Calculations on the point defect Ta_C in 3C-SiC (charge state +3, off-site Ta (interstitial–vacancy-like), free-carrier scattering neglected, defect concentration 1×10²⁰ cm⁻³) with HSE06 (partly with r2SCAN force constants) + T-matrix and Boltzmann transport (remark: the same calculation in r2SCAN missed its lab check on dopants that give free carriers; may not be converged in the phonon mesh) yield a lattice thermal conductivity at 300 K (with only the defect's mass change) of 172 W/(m K).